DFT results

At the r2SCAN level, a Ga atom (neighbours O at 1.79, 1.84, 1.88 and 1.90 Å; nearest metal Zn at 2.89 Å; 2.29 Å from the defect) at interstitial H (charge +1; as a hydroxyl; nearest metals Ga at 2.3 Å, Zn at 2.4 Å, Ga at 2.5 Å, Ga at 2.5 Å and Zn at 2.6 Å) in non-crystalline Ga-Zn oxide of metal composition Ga:Zn = 2:1 (remark: not checked against measurements; a learned potential made the glass; without the cell's charged background, about 0.2 eV higher per unit of positive charge; with the core hole its sign may differ) shows an initial-state Ga 1s binding-energy shift (relative to its element's mean in the defect-free film) of 0.18 eV and an initial-state Ga 1s binding-energy shift (relative to the same atom without the defect) of 0.68 eV.
According to r2SCAN, a Ga atom (bonded to 4 O; 3.44 Å from the defect) at interstitial H (charge -1; as a hydroxyl; nearest metals Ga at 2.6 Å, In at 2.7 Å, Ga at 2.8 Å, Ga at 3.1 Å and Ga at 3.2 Å) in non-crystalline In-Ga oxide of metal composition In:Ga = 1:5 (remark: not checked against measurements; a learned potential made the glass; metals trap two of the electrons, and in HSE06 such forms are almost never as stable as charge +1; includes a lasting rearrangement of the glass; without the cell's charged background, about 0.2 eV higher per unit of positive charge; with the core hole its sign may differ) has an initial-state Ga 1s binding-energy shift (relative to its element's mean in the defect-free film) of -0.41 eV and an initial-state Ga 1s binding-energy shift (relative to the same atom without the defect) of -0.15 eV.
According to r2SCAN, a Ga atom (bonded to 5 O; 3.59 Å from the defect) at interstitial H (charge +1; as a hydroxyl; nearest metals Ga at 2.3 Å, Ga at 2.6 Å, In at 2.8 Å, Zn at 2.9 Å and In at 3.0 Å) in amorphous InGaZnO4 (cooled at 3 K/ps) (remark: not checked against measurements; a learned potential made the glass; includes a lasting rearrangement of the glass; without the cell's charged background, about 0.2 eV higher per unit of positive charge; with the core hole its sign may differ) has an initial-state Ga 1s binding-energy shift (relative to its element's mean in the defect-free film) of -0.13 eV and an initial-state Ga 1s binding-energy shift (relative to the same atom without the defect) of -0.39 eV.
According to r2SCAN, a Ga atom (neighbours O at 1.81, 1.83, 1.83 and 1.84 Å; nearest metal Ga at 3.10 Å; 2.43 Å from the defect) at interstitial H (charge +1; as a hydroxyl; nearest metals Ga at 2.4 Å, Ga at 2.5 Å, In at 2.6 Å, In at 2.6 Å and In at 2.7 Å) in non-crystalline In-Ga oxide of metal composition In:Ga = 1:1 (remark: not checked against measurements; a learned potential made the glass; without the cell's charged background, about 0.2 eV higher per unit of positive charge; with the core hole its sign may differ) has an initial-state Ga 1s binding-energy shift (relative to its element's mean in the defect-free film) of 0.15 eV and an initial-state Ga 1s binding-energy shift (relative to the same atom without the defect) of 0.25 eV.